DFT results

According to PBEsol, Bi3O4Br [P4/mmm] (remark: without LO-TO splitting) has a highest phonon wavenumber at q = 0 (without LO–TO splitting) of 489 cm-1.

At the PET-OMAD-S (machine-learned potential) level, orthorhombic Ca2LaAuSe4 [Cmmm, No. 65] (remark: without LO-TO splitting) shows a highest phonon wavenumber at q = 0 (without LO–TO splitting) of 238 cm-1.

At the PET-OMat-S (machine-learned potential) level, monoclinic Sn5S2SeTe2 [C2/m, No. 12] (remark: without LO-TO splitting) shows a highest phonon wavenumber at q = 0 (without LO–TO splitting) of 163 cm-1.

According to HSE12, CdSbTe2Cl [C2/m] (remark: without LO-TO splitting) has a highest phonon wavenumber at q = 0 (without LO–TO splitting) of 200 cm-1.

According to MACE-MPA-0 (machine-learned potential), rhombohedral In2BiSe [R-3m, No. 166] (remark: without LO-TO splitting) has a highest phonon wavenumber at q = 0 (without LO–TO splitting) of 102 cm-1.

According to HSE06, orthorhombic Ta4IrZn3 [Pmmm, No. 47] (remark: without LO-TO splitting) has a highest phonon wavenumber at q = 0 (without LO–TO splitting) of 227 cm-1.

At the PBEsol level, orthorhombic MgAl2Te4 [Ama2, No. 40] (remark: without LO-TO splitting) shows a highest phonon wavenumber at q = 0 (without LO–TO splitting) of 341 cm-1.

According to rVV10, triclinic C9H5N [P-1, No. 2] (at 1.5 GPa) (remark: without LO-TO splitting) has a highest phonon wavenumber at q = 0 (without LO–TO splitting) of 3142 cm-1.

At the PBEsol level, tetragonal Sr2Mo2NO5 [P4/mmm, No. 123] (remark: without LO-TO splitting) shows a highest phonon wavenumber at q = 0 (without LO–TO splitting) of 740 cm-1.

According to r2SCAN+D3(BJ), hexagonal Ba4PdCuZn2 [P-6m2, No. 187] (remark: without LO-TO splitting) has a highest phonon wavenumber at q = 0 (without LO–TO splitting) of 166 cm-1.

At the PET-OMat-S+D3(BJ) (machine-learned potential) level, rhombohedral Rb3K2LiBi2 [R-3m, No. 166] (remark: without LO-TO splitting) shows a highest phonon wavenumber at q = 0 (without LO–TO splitting) of 442 cm-1.

According to r2SCAN+D3(BJ), AsCl3 [R-3] (at 1.5 GPa) (remark: without LO-TO splitting) has a highest phonon wavenumber at q = 0 (without LO–TO splitting) of 392 cm-1.

At the SevenNet-0 (machine-learned potential) level, Mo2Co [I4/mcm] (remark: without LO-TO splitting) shows a highest phonon wavenumber at q = 0 (without LO–TO splitting) of 255 cm-1.

According to r2SCAN, rhombohedral CdBeSeTe [R3m, No. 160] (remark: without LO-TO splitting) has a highest phonon wavenumber at q = 0 (without LO–TO splitting) of 467 cm-1.

According to BEEF-vdW, orthorhombic Cd3Hg2Te5 [Imm2, No. 44] (remark: without LO-TO splitting) has a highest phonon wavenumber at q = 0 (without LO–TO splitting) of 137 cm-1.

At the PET-OMat-S (machine-learned potential) level, orthorhombic RbInTe [Cmcm, No. 63] (remark: without LO-TO splitting) shows a highest phonon wavenumber at q = 0 (without LO–TO splitting) of 152 cm-1.

According to MACE-MPA-0 (machine-learned potential), In4GaP4As [I-4m2] (remark: without LO-TO splitting) has a highest phonon wavenumber at q = 0 (without LO–TO splitting) of 329 cm-1.

At the PET-OMat-S (machine-learned potential) level, tetragonal Ba2P2O5 [P4/mmm, No. 123] (remark: without LO-TO splitting) shows a highest phonon wavenumber at q = 0 (without LO–TO splitting) of 508 cm-1.

According to MACE-MPA-0 (machine-learned potential), monoclinic Hg3Sn2Se2Te3 [C2/m, No. 12] (remark: without LO-TO splitting) has a highest phonon wavenumber at q = 0 (without LO–TO splitting) of 154 cm-1.

At the LDA level, cubic LiZrRhSn [F-43m, No. 216] (remark: without LO-TO splitting) shows a highest phonon wavenumber at q = 0 (without LO–TO splitting) of 397 cm-1.

At the PET-OMat-S (machine-learned potential) level, trigonal Co4In3Ni3 [P3m1, No. 156] (remark: without LO-TO splitting) shows a highest phonon wavenumber at q = 0 (without LO–TO splitting) of 273 cm-1.

At the PBEsol level, YSn3N4 [P63/mmc] (remark: without LO-TO splitting) shows a highest phonon wavenumber at q = 0 (without LO–TO splitting) of 590 cm-1.

According to LDA, rhombohedral GaAl3P3Bi [R3m, No. 160] (remark: without LO-TO splitting) has a highest phonon wavenumber at q = 0 (without LO–TO splitting) of 412 cm-1.

According to SevenNet-0 (machine-learned potential), trigonal CaBiAsO6 [P312, No. 149] (remark: without LO-TO splitting) has a highest phonon wavenumber at q = 0 (without LO–TO splitting) of 610 cm-1.